Calculated properties

According to PBEsol, a 1.5 × 10¹⁶ cm⁻³ doped, 1.4 µm thick InP layer has an energy above the binaries of 0.0 meV per atom.